Calculations on the (0 1 0) Ag2Te2S surface (No. 12) (8.5 Å film) with HSE06 yield a work function of 5.26 eV.

Calculations on a (101) film of MoSi2 (about 12 Å thick) with HSE06 yield a work function of 5.06 eV.

With r2SCAN+SOC, we obtain for the (10-10) Ti3Zr3Ge2Si surface (No. 189) (6.1 Å film) a work function of 3.57 eV.

With PBEsol, we obtain for a (110) film of HfAgCuIn (about 14 Å thick, with Pd for the outermost Ag) a work function of 4.48 eV.

With r2SCAN, we obtain for the (1 1 0) intermetallic Rh5Cu surface (No. 123) (7.6 Å film) a work function of 5.05 eV.

With PBEsol, we obtain for the (1 1 0) Heusler SnMnNi2 surface (4.2 Å film) a work function of 4.44 eV.

With r2SCAN, we obtain for the (1 0 0) intermetallic Pd5Au4Ag2 surface (No. 2) (9.5 Å film) a work function of 5.02 eV.

Calculations on a (10-10)-oriented surface of CrFe3Sb4 (chromium iron antimonide) (No. 164) (10.2 Å film) with TM yield a work function of 4.56 eV.

Calculations on a slab cut parallel to the (001) plane of intermetallic TiTa2W8 (about 14 Å thick (on the ordered crystal's own axes), with Nb for the outermost W) with HSE06 yield a work function of 3.71 eV.

Calculations on the (0 1 0) intermetallic Ti6MoCo5 surface (No. 65) (18.8 Å film) with PBEsol yield a work function of 4.34 eV.

Calculations on the (0 0 1) intermetallic TaNb2W8 surface (No. 12) (13.7 Å film) with HSE06 yield a work function of 3.80 eV.

With LDA, we obtain for the (111) surface of δ-TiH2 (Fm-3m) (7.6 Å film) a work function of 4.49 eV.